| Crystal | Space group | System | Functional | ¹⁴N A-tensor eigenvalue of smallest magnitude [MHz] | ¹⁴N principal hyperfine coupling constant (middle by magnitude) [MHz] | Largest-magnitude principal component of the nitrogen-14 hyperfine interaction [MHz] | Core contribution to A_iso(¹⁴N) [MHz] |
|---|---|---|---|---|---|---|---|
| wurtzite aluminum nitride | P63mc | nearest-neighbor V(N)–Li(Al) pair, charge 0, spin 1/2, about Cs symmetry, nucleus: N with 4 Al at 1.84 to 1.93 Å, 3.14 Å from the atom with the most spin, mean of 2 alike | HSE06 hybrid DFT | 3.73 | 3.77 | 7.89 | -1.20 |